| crystal | symmetry | case | method | remark | result |
|---|---|---|---|---|---|
| Pt2CoPdNi4Si4 | Amm2 | - | HSEsol | doubtful: it includes the strain energy of another functional's geometry | energy difference ΔE with respect to the I4mm ordered configuration -8.532 meV atom⁻¹ |
| Ca<sub>2</sub>AlCrF<sub>10</sub> | P-1 | at 3 GPa | AM05 | - | maximum local spin moment 2.718 μ_B |
| GdRhGa | P-62m | - | DFT-r2SCAN | - | electronic density of states near the Fermi level (within about 0.2 eV) 0.586 states/eV per atom; spin polarization ratio near the Fermi energy -1.55 %; maximum local spin moment 6.839 μ_B |
| Ti<sub>8</sub>P<sub>2</sub>Sb<sub>5</sub>As | Fmm2 | - | SevenNet-0 (machine-learned potential) | doubtful: it relaxed to a cell whose proportions differ from the given one's by over 8% | polycrystalline shear modulus in the Voigt-Reuss-Hill approximation 35.30 GPa; E<sub>Hill</sub> 94.23 GPa; VRH Poisson's ratio 0.335; longitudinal wave velocity of the polycrystalline aggregate 4.874 km/s; transverse sound velocity v<sub>t</sub> of the polycrystalline aggregate 2.429 km/s; Debye temperature from elastic constants 301.1 K |
| NiAu<sub>8</sub> | I4/mmm | - | DFT-PBEsol | - | unit-cell edge length a 8.575 Å; c-axis length 3.988 Å; calculated density 18.51 g cm⁻³; average nearest-neighbour interatomic distance 2.796 Å |
| VSiCSn | Pmm2 | - | optB88-vdW | - | electronic density of states near the Fermi level (within about 0.2 eV) 0.749 states/eV per atom; spin polarization ratio near the Fermi energy 65.38 %; maximum local spin moment 2.671 μ_B |
| CrP<sub>2</sub>Se<sub>6</sub> | R3 | - | DFT-HSE06 | doubtful: it includes the strain energy of another functional's geometry | formation enthalpy -0.26 eV/atom |
| HfMo<sub>2</sub>Si<sub>3</sub>C<sub>6</sub> | P3m1 | - | DFT-PBEsol | - | formation enthalpy 0.17 eV/atom |